Computed values

1. lanthanum chromium iridium oxide (LaCrIrO6) [P-31c]: r²SCAN+U cell volume per atom 13.1 Å^3/atom
2. intermetallic MgPtZn2 [Pmmn]: r2SCAN meta-GGA cell volume per atom 14.9 Å^3/atom